Ti2Ni-type Mg2Pd / r²SCAN / calculated band-gap energy: 0.00 eV
tetragonal TiBe12, (101) slab / r²SCAN / r2SCAN molecular adsorption energy of H2: -0.50 eV